At the r2SCAN+rVV10 level, the band of the skeletal bend at N bonded to two C and Hf (mixed with the motion of the slab's own bonds; skeletal bend at Hf bonded to three N and two Si; 2 modes per cell) at the reacting site after the step Hf(NEtMe)4 → Hf(NEtMe)3* + NEtMe* on clean (100) face of silicon with p(2×2)-ordered buckled dimers (1.2 nm² cell) (remark: not checked against measurements; this method's intensities are noisy on Si and Ge, and weak ones by twofold or more; the product may have lower forms) shows an out-of-plane IR intensity per cell of 2.2 km/mol.

According to r2SCAN+rVV10, the band of the antisymmetric Si-Cl stretch of Cl bonded to Si (one mode per cell) at the reacting site before the step O-SiHCl2* + H2O → O-SiHCl(OH)* + HCl (earlier: SiHCl3 binds at O-H and loses Cl as HCl) on amorphous SiO$_{2}$ with 4.1 OH/nm² (1.5 nm² cell) (remark: not checked against measurements; one small patch, and a learned potential made the glass; less sure, as it couples to atoms that were held) has an out-of-plane IR intensity per cell of 34 km/mol.